Simulation summary

Compound; Symmetry; Case; Functional; Remark; Isotropic ²⁹Si hyperfine coupling a [MHz]; Axial ²⁹Si hyperfine coupling b (A∥ = a + 2b) [MHz]
diamond cubic Si; Fd-3m; Al on Si's site next to Au on Si's site, charge -1, spin 1/2, about Cs symmetry, nucleus: Si with 3 Si at 2.34 to 2.37 Å and 1 Al at 2.43 Å, 4.49 Å from the atom with the most spin, mean of 2 alike; PBEsol on HSE06 geometries; the isotropic part lacks core polarization; -13.4; -3.82